Computed values

With r2SCAN, we obtain for Ni3In2S2 (No. 166) a 3d orbital population per Ni atom (occupied states) of 8.8, an occupied Ni 3d band centre relative to E_F of -2.24 eV, a 5s orbital population per In atom (occupied states) of 1.4, an occupied In 5s band centre relative to E_F of -5.68 eV, a 5p orbital population per In atom (occupied states) of 1.9 and a 3p orbital population per S atom (occupied states) of 4.5.
With r2SCAN, we obtain for LaYIr2B2N2 (P4mm) a 5d orbital population per La atom (occupied states) of 1.6, an occupied La 5d band centre relative to E_F of -3.69 eV, a 4f orbital population per La atom (occupied states) of 0.2, an occupied La 4f band centre relative to E_F of -2.77 eV, a 4d orbital population per Y atom (occupied states) of 1.5 and an occupied Y 4d band centre relative to E_F of -3.45 eV.
With r2SCAN+rVV10, we obtain for AgUSe3 (No. 148) a 4d orbital population per Ag atom (occupied states) of 9.8, an occupied Ag 4d band center relative to the valence band maximum of -3.19 eV, a 6d orbital population per U atom (occupied states) of 2.6, a 5f orbital population per U atom (occupied states) of 2.8, an occupied U 5f band center relative to the valence band maximum of -0.69 eV and a 4p orbital population per Se atom (occupied states) of 4.4.
Calculations on Ta14NbW (No. 65) with r2SCAN yield a 5d orbital population per Ta atom (occupied states) of 4.0, an occupied Ta 5d band centre relative to E_F of -1.75 eV, a 4d orbital population per Nb atom (occupied states) of 4.4, an occupied Nb 4d band centre relative to E_F of -1.74 eV, a 5d orbital population per W atom (occupied states) of 5.0 and an occupied W 5d band centre relative to E_F of -1.92 eV.
Calculations on Rb2CaGeBr6 (No. 225) with r2SCAN+rVV10 yield a 4p orbital population per Rb atom (occupied states) of 6.0, an occupied Rb 4p band center relative to the valence band maximum of -10.18 eV, a 4s orbital population per Ge atom (occupied states) of 2.0, an occupied Ge 4s band center relative to the valence band maximum of -5.69 eV, a 4p orbital population per Ge atom (occupied states) of 1.6 and a 4p orbital population per Br atom (occupied states) of 5.6.
Calculations on Ba2FeCmO6 (Fm-3m) with r2SCAN+U yield an occupation number n_5f per Cm atom of 6.9, an occupied Cm 5f band center relative to the Fermi level of -2.17 eV, a 2p orbital population per O atom (occupied states) of 5.0 and an occupied O 2p band centre relative to E_F of -2.69 eV.
Calculations on YZr2Zn (No. 71) with r2SCAN yield a 4d orbital population per Y atom (occupied states) of 2.3, an occupied Y 4d band centre relative to E_F of -1.63 eV, a 4d orbital population per Zr atom (occupied states) of 3.2, an occupied Zr 4d band centre relative to E_F of -1.39 eV, a 3d orbital population per Zn atom (occupied states) of 9.9 and an occupied Zn 3d band centre relative to E_F of -7.39 eV.
With r2SCAN, we obtain for Mg3HfPd4 (No. 139) a 5d orbital population per Hf atom (occupied states) of 3.0, an occupied Hf 5d band centre relative to E_F of -2.99 eV, a 4d orbital population per Pd atom (occupied states) of 9.5 and an occupied Pd 4d band centre relative to E_F of -3.51 eV.
With r2SCAN, we obtain for KNaAmF6 (P-1) a 3p orbital population per K atom (occupied states) of 6.0, an occupied K 3p band center relative to the valence band maximum of -10.39 eV, a 6d orbital population per Am atom (occupied states) of 1.1, an occupied Am 6d band center relative to the valence band maximum of -3.80 eV, a 5f orbital population per Am atom (occupied states) of 5.6 and an occupied Am 5f band center relative to the valence band maximum of -1.26 eV.
Calculations on molybdenum trioxide (No. 62) with r2SCAN yield a 4d orbital population per Mo atom (occupied states) of 3.3, an occupied Mo 4d band center relative to the valence band maximum of -4.22 eV, a 2p orbital population per O atom (occupied states) of 4.7 and an occupied O 2p band center relative to the valence band maximum of -2.54 eV.
With r2SCAN, we obtain for LaAg2Zn9 (No. 166) a 5d orbital population per La atom (occupied states) of 3.3, an occupied La 5d band centre relative to E_F of -2.77 eV, a 4f orbital population per La atom (occupied states) of 0.2, an occupied La 4f band centre relative to E_F of -1.91 eV, a 4d orbital population per Ag atom (occupied states) of 9.9 and an occupied Ag 4d band centre relative to E_F of -4.95 eV.
With r2SCAN, we obtain for Ba3Ag2Zn2 (No. 71) a 5p orbital population per Ba atom (occupied states) of 6.0, an occupied Ba 5p band centre relative to E_F of -14.32 eV, a 4d orbital population per Ag atom (occupied states) of 9.9, an occupied Ag 4d band centre relative to E_F of -4.95 eV, a 3d orbital population per Zn atom (occupied states) of 10 and an occupied Zn 3d band centre relative to E_F of -7.45 eV.
With r2SCAN+rVV10, we obtain for TlCaBrCl2 (No. 63) a 6s orbital population per Tl atom (occupied states) of 1.9, an occupied Tl 6s band center relative to the valence band maximum of -2.99 eV, a 6p orbital population per Tl atom (occupied states) of 0.8, a 4p orbital population per Br atom (occupied states) of 5.6, an occupied Br 4p band center relative to the valence band maximum of -1.39 eV and a 3p orbital population per Cl atom (occupied states) of 5.7.
Calculations on Ac4PdO7 (No. 12) with r2SCAN yield a 2p orbital population per O atom (occupied states) of 4.7 and an occupied O 2p band center relative to the valence band maximum of -1.92 eV.
With r2SCAN, we obtain for Ba8In3 (Pm-3m) a 5p orbital population per Ba atom (occupied states) of 6.0, an occupied Ba 5p band centre relative to E_F of -14.67 eV, a 5s orbital population per In atom (occupied states) of 1.7, an occupied In 5s band centre relative to E_F of -4.89 eV, a 5p orbital population per In atom (occupied states) of 3.7 and an occupied In 5p band centre relative to E_F of -0.73 eV.
With r2SCAN+rVV10, we obtain for NaSrYCl6 (P-31c) a 4d orbital population per Y atom (occupied states) of 1.6, a 3p orbital population per Cl atom (occupied states) of 5.6 and an occupied Cl 3p band center relative to the valence band maximum of -1.21 eV.
With r2SCAN, we obtain for Na4B2O5 (No. 15) a 2p orbital population per B atom (occupied states) of 1.1, an occupied B 2p band center relative to the valence band maximum of -4.03 eV, a 2p orbital population per O atom (occupied states) of 5.1 and an occupied O 2p band center relative to the valence band maximum of -2.29 eV.
Calculations on Tb2Cu2In (P4/mbm) with r2SCAN yield a 5p orbital population per In atom (occupied states) of 2.5 and an occupied In 5p band centre relative to E_F of -2.08 eV.
Calculations on Pt5InSi (P4/mmm) with r2SCAN yield a 5d orbital population per Pt atom (occupied states) of 9.0, an occupied Pt 5d band centre relative to E_F of -3.19 eV, a 5s orbital population per In atom (occupied states) of 1.1, an occupied In 5s band centre relative to E_F of -6.66 eV, a 5p orbital population per In atom (occupied states) of 2.1 and an occupied In 5p band centre relative to E_F of -4.47 eV.
Calculations on KZnAuTe2 (Cmme) with r2SCAN+rVV10 yield a 5s orbital population per Te atom (occupied states) of 1.9, an occupied Te 5s band center relative to the valence band maximum of -11.28 eV, a 5p orbital population per Te atom (occupied states) of 4.9 and an occupied Te 5p band center relative to the valence band maximum of -2.57 eV.
With r2SCAN+rVV10, we obtain for NH4La(C2O4)2 (No. 14) a 4f orbital population per La atom (occupied states) of 0.2, an occupied La 4f band center relative to the valence band maximum of -2.33 eV, a 2p orbital population per C atom (occupied states) of 1.9, an occupied C 2p band center relative to the valence band maximum of -6.27 eV, a 2p orbital population per O atom (occupied states) of 4.6 and an occupied O 2p band center relative to the valence band maximum of -3.08 eV.
Calculations on BaAs2O6 (No. 193) with r2SCAN yield a 2p orbital population per O atom (occupied states) of 5.0 and an occupied O 2p band center relative to the valence band maximum of -2.10 eV.
With r2SCAN, we obtain for LaRu2AsN (Cmcm) a 4s orbital population per As atom (occupied states) of 1.4, an occupied As 4s band centre relative to E_F of -12.44 eV, a 4p orbital population per As atom (occupied states) of 3.4, an occupied As 4p band centre relative to E_F of -4.93 eV, a 2p orbital population per N atom (occupied states) of 3.8 and an occupied N 2p band centre relative to E_F of -5.61 eV.
With r2SCAN, we obtain for CuCoSe6 (No. 2) a 3d orbital population per Cu atom (occupied states) of 9.6, an occupied Cu 3d band centre relative to E_F of -3.00 eV, a 3d orbital population per Co atom (occupied states) of 7.8, an occupied Co 3d band centre relative to E_F of -2.25 eV, a 4p orbital population per Se atom (occupied states) of 4.2 and an occupied Se 4p band centre relative to E_F of -3.70 eV.